{"formula": "HF2⁻-mediated Ti–O bond scission in the TiO2 model cluster Ti(OH)2F-OTi(OH)3 in water", "case": "3 additional explicit water molecules, 1 M etchant, alternative to the lowest pathway found, incoming group binds to the metal first", "xc": "ωB97M-V/SMD//B3LYP-D4", "remark": "this method missed its lab check; the metal has fewer neighbors than in many solids, so may react far more easily than its film; the metal may hold too few waters; ωB97M-V's barriers on metals are below measured ones; forms with a further bridge, which can be much lower, were left out", "maximum Gibbs energy rise from the reactants or any minimum to a later transition state at 25 °C [kJ/mol]": 66.0}
{"formula": "Ge-H bond cleavage in GeH(SiH3)(OH)-H (SiGe cluster model) by aqueous OH⁻", "case": "associative pathway, 3 additional explicit waters, etchant concentration 1 mol/L", "xc": "PBE0-D3(BJ)/SMD//B3LYP-D4", "remark": "this method missed its lab check; rough, as its top isn't a saddle; ωB97M-V's barriers for Ge and SiGe are far above those from measured etch rates", "maximum Gibbs energy rise from the reactants or any minimum to a later transition state at 25 °C [kJ/mol]": 100.9, "base-10 logarithm of the per-bond Eyring rate in s⁻¹ at 25 °C and an etchant concentration of 1 mol L⁻¹": -4.9}
{"formula": "wet-etch step in which HF in water breaks the Sc-N bond of the ScN cluster model Sc(OH)2(H2O)-NHSc(OH)2(H2O)", "case": "explicit solvation by 3 further H2O, 1 mol dm⁻³ etchant, mechanism in which the metal first coordinates the new ligand", "xc": "PBE0-D3(BJ)/SMD//B3LYP-D4", "remark": "this method missed its lab check; the metal has fewer neighbors than in many solids, so may react far more easily than its film; the metal may hold too few waters; ωB97M-V's barriers on metals are below measured ones; forms with a further bridge, which can be much lower, were left out", "maximum Gibbs energy rise from the reactants or any minimum to a later transition state at 25 °C [kJ/mol]": 52.6, "base-10 logarithm of the per-bond Eyring rate in s⁻¹ at 25 °C and an etchant concentration of 1 mol L⁻¹": 3.6}
{"formula": "OH⁻-mediated Hf–O bond scission in the HfO2 model cluster Hf(OH)3-OHf(OH)3 in water", "case": "1 further explicit water, etchant at 1 mol/L, hydrolysis", "xc": "PBE0-D3(BJ)/SMD//B3LYP-D4", "remark": "this method missed its lab check; the metal has fewer neighbors than in many solids, so may react far more easily than its film; the metal may hold too few waters; with so few waters the separated reactants lie too high, so the etchant seems too reactive; ωB97M-V's barriers on metals are below measured ones; forms with a further bridge, which can be much lower, were left out", "maximum Gibbs energy rise from the reactants or any minimum to a later transition state at 25 °C [kJ/mol]": 48.5, "base-10 logarithm of the per-bond Eyring rate in s⁻¹ at 25 °C and an etchant concentration of 1 mol L⁻¹": 4.3}
{"formula": "wet-etch step in which HF and H3O⁺ in water jointly break the Si-N bond of the SiCN cluster model Si(CH3)2(NH2)-NHSiH3", "case": "3 more waters included explicitly, 1 mol dm⁻³ etchant with its components already associated, proceeds associatively", "xc": "ωB97M-V/SMD//B3LYP-D4", "remark": "this method missed its lab check; ωB97M-V's Si-N barriers are far below those from measured etch rates", "maximum Gibbs energy rise from the reactants or any minimum to a later transition state at 25 °C [kJ/mol]": 27.2, "decadic logarithm of the Eyring–Polanyi rate per bond in s⁻¹ at 25 °C with the pre-formed etchant complex at 1 mol dm⁻³": 8.0}
{"formula": "wet chemical oxidation of the Si-Si bond of Si(SiH3)F2-SiH3 (Si cluster model) with aqueous Cl2", "case": "microsolvated by 3 additional H2O, c(etchant) = 1 mol/L, oxidation in multiple steps", "xc": "ωB97M-V/SMD//B3LYP-D4", "remark": "this method missed its lab check", "maximum Gibbs energy rise from the reactants or any minimum to a later transition state at 25 °C [kJ/mol]": 64.7, "base-10 logarithm of the per-bond Eyring rate in s⁻¹ at 25 °C and an etchant concentration of 1 mol L⁻¹": 1.5, "decimal logarithm of the second-order Eyring rate coefficient per bond in dm³ mol⁻¹ s⁻¹ at 25 °C and infinite dilution": 1.5}
{"formula": "the aqueous cleavage of the Ge-Ge bond of Ge(GeH3)(OH)2-GeH3 (a cluster model of germanium) by H3PO4", "case": "3 further explicit waters, etchant at 1 mol/L, an alternative to the lowest path found, direct path with no adduct", "xc": "r²SCAN-D4/SMD//B3LYP-D4", "remark": "this method missed its lab check; ωB97M-V's barriers for Ge and SiGe are far above those from measured etch rates", "maximum Gibbs energy rise from the reactants or any minimum to a later transition state at 25 °C [kJ/mol]": 134.2}
{"formula": "aqueous silicon–silicon bond oxidation in the Si(OH)3–SiH3 cluster model of Si with peracetic acid as the oxidizer", "case": "microsolvated by 3 additional H2O, c(etchant) = 1 mol/L, oxidation in multiple steps", "xc": "r²SCAN-D4/SMD//B3LYP-D4", "remark": "this method missed its lab check", "maximum Gibbs energy rise from the reactants or any minimum to a later transition state at 25 °C [kJ/mol]": 75.1, "base-10 logarithm of the per-bond Eyring rate in s⁻¹ at 25 °C and an etchant concentration of 1 mol L⁻¹": -0.4}
{"formula": "the aqueous cleavage of the Si-O bond of Si(OSi(OH)3)2F-OSi(OH)3 (a cluster model of SiO2) by OH⁻", "case": "3 further explicit waters, etchant at 1 mol/L, associative path", "xc": "r²SCAN-D4/SMD//B3LYP-D4", "remark": "this method missed its lab check", "maximum Gibbs energy rise from the reactants or any minimum to a later transition state at 25 °C [kJ/mol]": 58.0, "base-10 logarithm of the per-bond Eyring rate in s⁻¹ at 25 °C and an etchant concentration of 1 mol L⁻¹": 2.6}
{"formula": "H3PO4-assisted hydrolysis of the Si–N bond in the silicon nitride cluster model Si(NH2)F2-N(SiH3)2 in aqueous solution", "case": "associative pathway, 3 additional explicit waters, etchant concentration 1 mol/L", "xc": "LC-ωPBE-D3(BJ)/SMD//B3LYP-D4", "remark": "this method missed its lab check; probably overstates the barrier, as another protonated group would leave first; ωB97M-V's Si-N barriers are far below those from measured etch rates", "largest free energy barrier at 25 °C measured from the reactants or any preceding on- or off-pathway minimum [kJ/mol]": 71.3, "base-10 logarithm of the per-bond Eyring rate in s⁻¹ at 25 °C and an etchant concentration of 1 mol L⁻¹": 0.3}
{"formula": "F⁻-mediated splitting of Si(OH)3-NHSi(CH3)3 (SiCN model cluster) at its Si–N bond under aqueous conditions", "case": "explicit solvation by 3 further H2O, 1 mol dm⁻³ etchant, associative mechanism as an alternative to the lowest route found", "xc": "PBE0-D3(BJ)/SMD//B3LYP-D4", "remark": "this method missed its lab check; ωB97M-V's Si-N barriers are far below those from measured etch rates", "maximum Gibbs energy rise from the reactants or any minimum to a later transition state at 25 °C [kJ/mol]": 81.1}
{"formula": "aqueous cleavage of the Ge-Ge bond of GeH2(GeH3)-GeH3 (a cluster model of germanium) by water (helped by F⁻)", "case": "reactants plus 3 explicit H2O, etchant conc. 1 M, direct non-adduct route", "xc": "r²SCAN-D4/SMD//B3LYP-D4", "remark": "this method missed its lab check; ωB97M-V's barriers for Ge and SiGe are far above those from measured etch rates", "maximum Gibbs energy rise from the reactants or any minimum to a later transition state at 25 °C [kJ/mol]": 146.6, "base-10 logarithm of the per-bond Eyring rate in s⁻¹ at 25 °C and an etchant concentration of 1 mol L⁻¹": -12.9}
{"formula": "aqueous Si(OH)3-H + OH⁻ reaction (Si-H bond broken)", "case": "associative pathway, 3 additional explicit waters, etchant concentration 1 mol/L", "xc": "r²SCAN-D4/SMD//B3LYP-D4", "remark": "this method missed its lab check", "maximum Gibbs energy rise from the reactants or any minimum to a later transition state at 25 °C [kJ/mol]": 51.0, "base-10 logarithm of the per-bond Eyring rate in s⁻¹ at 25 °C and an etchant concentration of 1 mol L⁻¹": 3.9}
{"formula": "the aqueous cleavage of the Ge-H bond of Ge(SiH3)2(OH)-H (a cluster model of SiGe) by F⁻", "case": "3 further explicit waters, etchant at 1 mol/L, associative path", "xc": "ωB97M-V/SMD//B3LYP-D4", "remark": "this method missed its lab check; ωB97M-V's barriers for Ge and SiGe are far above those from measured etch rates", "maximum Gibbs energy rise from the reactants or any minimum to a later transition state at 25 °C [kJ/mol]": 145.1, "base-10 logarithm of the per-bond Eyring rate in s⁻¹ at 25 °C and an etchant concentration of 1 mol L⁻¹": -12.6, "decimal logarithm of the second-order Eyring rate coefficient per bond in dm³ mol⁻¹ s⁻¹ at 25 °C and infinite dilution": -12.6}
{"formula": "the aqueous cleavage of the Si-O bond of Si(CH3)2(OH)-OSi(OH)3 (a cluster model of a low-k organosilicate) by acid hydrolysis with H3O⁺", "case": "3 further explicit waters, etchant at 1 mol/L, associative path", "xc": "ωB97M-V/C-PCM//B3LYP-D4", "remark": "this method missed its lab check; probably too high, as the hydronium must stay beside the bond", "maximum Gibbs energy rise from the reactants or any minimum to a later transition state at 25 °C [kJ/mol]": 93.4, "base-10 logarithm of the per-bond Eyring rate in s⁻¹ at 25 °C and an etchant concentration of 1 mol L⁻¹": -3.6}
{"formula": "Si–N bond-breaking step in wet etching of silicon nitride by aqueous OH⁻ (SiH-NH at one corner of a Si4(NH)6 cage cluster, H at the others)", "case": "associative pathway, 3 additional explicit waters, etchant concentration 1 mol/L", "xc": "PBE0-D3(BJ)/SMD//B3LYP-D4", "remark": "this method missed its lab check; ωB97M-V's Si-N barriers are far below those from measured etch rates", "maximum Gibbs energy rise from the reactants or any minimum to a later transition state at 25 °C [kJ/mol]": 46.8, "base-10 logarithm of the per-bond Eyring rate in s⁻¹ at 25 °C and an etchant concentration of 1 mol L⁻¹": 4.6}